First-principles data

Formula	System	Theory	Remark	Quadrupole coupling C_Q of ⁶⁷Zn [MHz]
amorphous InGaZnO4 of low density (5.24 g/cm³)	Zn atom (bonded to 4 O; 3.84 Å from the defect) at an O vacancy (charge +2; the missing O was bonded to 2 In and 1 Ga; nearest metals In at 2.4 Å, Ga at 2.5 Å, In at 2.6 Å, Ga at 3.2 Å and In at 3.4 Å)	LAK on r2SCAN geometries	such values missed their lab check; a learned potential made the glass	24.7